First-principles data

Formula & Space group & Theory & Free-carrier plasma energy without interband screening [eV] & Minimum unscreened plasma energy over polarizations [eV] & Energy of the lowest plasmon mode [eV] & Photon-energy span of the clear window above the plasmon [eV] & Solar absorptivity of the opaque material [%] & Visible light transmittance of a 10 nm film [%] \\
\hline
AlB₂Ru₂ & I4/mmm, tetragonal & r2SCAN & 4.98 & 0.66 & 1.64 & 0.00 & 49 & 35 \\